Computed values

- AlPdRhZr in #119: DFT-PBEsol formation enthalpy -0.86 eV atom⁻¹
- Al2BP3 in P3m1, +3% uniaxial strain along [0001]: DFT-r2SCAN atomic volume 17.9 A^3/atom
- CoCaLiH6 in #216, -2% biaxial strain in the (110) plane: MACE-MPA-0 (machine-learned potential) atomic volume 8.5 A^3/atom
- 2H-WS2 in P63/mmc, +0.75% uniaxial strain along [11-20]: DFT (LDA) strain energy 0.674 meV atom⁻¹, σ_uniaxial (tensile > 0) 1.822 GPa
- CdZn2SeTe2 in P2: LAK calculated E_gap 0.97 eV
- Pb2SnNbO6 in R3m: SevenNet-l3i5 (machine-learned potential) elastic stiffness coefficient c11 97.32 GPa, elastic stiffness coefficient c12 63.67 GPa, elastic stiffness coefficient c13 15.77 GPa, elastic stiffness coefficient c33 56.03 GPa, elastic stiffness coefficient c44 0.16 GPa
- Ru4PtNi in Cmmm, on the lattice of Fe4PtNi: PBEsol+SOC near-Fermi-level density of states (DOS, window half-width ≈ 0.2 eV) 0.845 states/eV per atom
- Ti2Au2CuZnAl2 in P-4m2: WC near-Fermi-level density of states (DOS, window half-width ≈ 0.2 eV) 0.672 states/eV per atom
- Nb3CuO8 in #15: DFT-PBEsol bulk modulus 143 GPa
- Mg3LiKO4 in #8: DFT-r2SCAN (remark: without LO-TO splitting) top zone-centre optical mode 659 1/cm
- Ti3ZrS7Se in #156: r²SCAN+rVV10 near-Fermi-level density of states (DOS, window half-width ≈ 0.4 eV) 0.220 states/eV per atom
- IrCdRbBr5Cl in #1: DFT-PBEsol (remark: doubtful) electron band mass 2.22 m_0
- Hf2PbSrO6 in #44, +2% uniaxial strain along [001], other dimensions held: DFT-r2SCAN average distance from each atom to its closest neighbor 2.173 Å, smallest first-neighbour distance of lead 2.570 Å, longest Pb bond length in the first coordination shell 2.837 Å
- SnO in #31, -1% biaxial strain in the (001) plane: r²SCAN+rVV10 strain energy 0.648 meV atom⁻¹, half-trace of the in-plane stress tensor (compression negative) -0.551 GPa
- CaHgBr2 in R-3m: HISS calculated E_gap 3.89 eV
- W2ZrTiN4 in #38, on the lattice of TiNbW2N4: DFT-r2SCAN average distance from each atom to its closest neighbor 2.119 Å, mean bond length between the Zr site and its 6 nearest neighbours 2.241 Å